DFT (PBEsol) predicts that zinc blende cadmium selenide ([110] axis strained uniaxially by +3%) has a ΔE vs. the undeformed cell of 3.360 meV atom⁻¹ and a longitudinal stress in uniaxial tension (+) or compression (−) of 1.281 GPa.